- tetragonal Al6AuNiY2 (space group P4mm): r²SCAN volume 18.6 Å³/atom
- tetragonal CaCuGaGe2 (space group I-4m2): r²SCAN electrons per atom (filled shells, Ge 4s) 1.4, band centre from the Fermi level (filled shells, Ge 4s) -9.55 eV, electrons per atom (filled shells, Ge 4p) 3.3, band centre from the Fermi level (filled shells, Ge 4p) -3.83 eV
- tetragonal GeScSe (space group P4/nmm): r²SCAN absorption of a small sphere in water (400 to 700 nm) 15 μm²/μm³, absorption of a small sphere in water (700 to 1350 nm) 5.4 μm²/μm³
- cubic ytterbium (Yb) (space group Im-3m): r²SCAN (remark: metallic, and in good metals electrons carry most of the heat) bulk over shear modulus 1.31, longitudinal sound speed 2.27 km/s, transverse sound speed 1.40 km/s, mean sound speed 1.54 km/s, Debye temperature 142 K, minimum lattice thermal conductivity 0.27 W/(m K); vs expt.: Yb (Fm-3m): longitudinal speed of sound = 1.8 km/s, transverse speed of sound = 1.12 km/s, Debye temperature = 118 K (0 K, calorimetric)
- tetragonal AlAuTa2 (space group I4/mmm): r²SCAN energy of formation -0.26 eV/atom
- orthorhombic CuFe5 (space group Cmmm): r²SCAN computed band gap 0.00 eV
- trigonal Ba2Bi6Pd (space group P-3m1): r2SCAN+rVV10 absorption of a small sphere in water (400 to 700 nm) 19 μm²/μm³, absorption of a small sphere in water (700 to 1350 nm) 4.1 μm²/μm³
- orthorhombic Au2GdTh (space group Pmn2_1): r²SCAN nearest neighbours (Au–Au) 3.03 Å, nearest neighbours (Th–Au) 3.05 Å, nearest neighbours (Gd–Au) 3.06 Å
- orthorhombic BaCu2Ge (space group Pmmn): r²SCAN volume 21.8 Å³/atom
- orthorhombic Cr2O6Pt (space group Pnnm): r2SCAN+U electrons per atom (filled shells, Pt 5d) 7.5, band centre from the Fermi level (filled shells, Pt 5d) -4.40 eV, electrons per atom (filled shells, Cr 3d) 3.9, band centre from the Fermi level (filled shells, Cr 3d) -3.30 eV, electrons per atom (filled shells, O 2p) 4.8, band centre from the Fermi level (filled shells, O 2p) -4.00 eV
- orthorhombic AlNbTi (space group Pnma): r²SCAN mean Bader charge (Ti) 0.97 e, mean Bader charge (Nb) -0.43 e, mean Bader charge (Al) -0.53 e
- cubic CoCu6GeS8 (space group F-43m): r²SCAN mean Bader charge (Cu) 0.62 e, mean Bader charge (Co) 0.87 e, mean Bader charge (Ge) 1.37 e, mean Bader charge (S) -0.74 e
- tetragonal KRb2S4Sb (space group I-42m): r2SCAN+rVV10 hole mass (in the ab plane) 2.4 m_e, hole mass (along c) 2.0 m_e
- tetragonal ordered Mg0.5Cd0.5S (space group P-4m2): r²SCAN nearest neighbours (Mg–S) 2.45 Å, nearest neighbours (Cd–S) 2.54 Å
- monoclinic C18H6Mn3O12 (space group P2_1/c): r2SCAN+rVV10 net moment 0.04 μB/atom
- monoclinic CsCuS3 (space group C2/c): HSE06 computed band gap 1.89 eV
- triclinic Al11NO15 (space group P1): r²SCAN mean Bader basin volume (Al) 3.3 Å³, mean Bader basin volume (O) 13.1 Å³, mean Bader basin volume (N) 14.4 Å³
- La3Mg4Sn4 (space group Immm): r²SCAN mean Bader basin volume (La) 26.1 Å³, mean Bader basin volume (Mg) 8.4 Å³, mean Bader basin volume (Sn) 48.3 Å³
- trigonal K2Sb2Se6Sn (space group P-3): r2SCAN+rVV10 hole mass (in the ab plane) 0.79 m_e, hole mass (along c) 5.1 m_e
- monoclinic HfLaN3Zr (space group P2_1/m): r²SCAN states at the Fermi level 0.33 per eV per atom
- monoclinic BiLi2MnS4 (space group P2/m): r²SCAN states at Fermi level with spin-orbit coupling 0.35 per eV per atom
- hexagonal scandium monoselenide (ScSe) (space group P-6m2): r²SCAN plasma frequency 2.31 eV, rms Fermi velocity 3.88 ×10⁵ m/s, resistivity times mean free path 37.2 ×10⁻¹⁶ Ω m², lowest plasma frequency 2.23 eV, highest plasma frequency 2.47 eV, resistivity times mean free path along best axis 32.9 ×10⁻¹⁶ Ω m²
- rhombohedral IrTeY2 (space group R3m): r2SCAN+rVV10 field gradient Vzz (Te) 16.3 ×10²¹ V/m², field gradient's asymmetry (Te) 0.00
- monoclinic O8PdRbRu2 (space group C2/m): r²SCAN electron mass (along a) 1.1 m_e, electron mass (along b) 1.9 m_e